DFT results

Task: estimate the r2SCAN+U result for Cs₁₆Li₁₆Co₇O₂₈(SO₄) (space group P1).
Answer: volume 16.6 Å³/atom

Q: What does r2SCAN+rVV10 give for the (20-21) surface of LiSrAs (space group P-6m2) (remark: may be polar)?
A: The surface energy is 0.83 J/m2.